{"compound": "Ag2GeHgS2Te2", "space_group": "C2", "system": "hole transport", "method": "r²SCAN + SOC", "remark": "The undoped crystal's own electrons and holes change the coefficient by 10 μV/K or more up to 10¹⁹ per cm³ at 600 K and up to 10²⁰ at 900 K, and the second set's often at heavier doping and lower temperature too. Those values, of which some even have their sign reversed, hang on the gap, and on giving electrons and holes the same relaxation time. r2SCAN usually makes a gap too narrow. HSE06 gives these bands a gap of 0.75 eV", "600 K Seebeck coefficient when doped to 1e+18 carriers per cubic centimeter [uV/K]": 5, "600 K Seebeck coefficient when doped to 1e+19 carriers per cubic centimeter [uV/K]": 417, "600 K Seebeck coefficient when doped to 1e+20 carriers per cubic centimeter [uV/K]": 271, "600 K Seebeck coefficient when doped to 1e+21 carriers per cubic centimeter [uV/K]": 122}
{"compound": "N2SZr2", "space_group": "P63/mmc", "system": "hole transport", "method": "HSE06 + SOC", "600 K Seebeck coefficient when doped to 1e+18 carriers per cubic centimeter [uV/K]": 483, "600 K Seebeck coefficient when doped to 1e+19 carriers per cubic centimeter [uV/K]": 288, "600 K Seebeck coefficient when doped to 1e+20 carriers per cubic centimeter [uV/K]": 114}